HSE06 predicts that SrSeO3 (P21/c) has a calculated direct gap Eg^dir of 5.93 eV and a calculated electronic band gap Eg with SOC included of 5.89 eV.